Simulation summary

ordered Hf₀.₅Zr₀.₅Ga₃ (I4mm), (1 1 6)-oriented surface by DFT (PBEsol) → surface energy γ 1.4 J/m^2